Calculated properties

Formula  System  Functional  Remark  log₁₀ of the first-order rate constant for reaction from the adsorbed state, in s⁻¹, at 100 °C  log₁₀ of the first-order rate constant for reaction from the adsorbed state, in s⁻¹, at 200 °C  log₁₀ of the first-order rate constant for reaction from the adsorbed state, in s⁻¹, at 300 °C  log₁₀ of the first-order rate constant for reaction from the adsorbed state, in s⁻¹, at 400 °C
NH$_2$-terminated α-cristobalite SiO$_2$(101) surface (4.9 groups per nm²)  reaction N-H* + AlMe2(OiPr) → N-AlMe(OiPr)* + CH4 (first ligand exchange), 1.63 nm² surface cell  transition-state theory on r2SCAN+rVV10  this method missed its lab check on barriers; the surface is metastable, as it has a lower form  -4.4  -0.9  1.3  2.9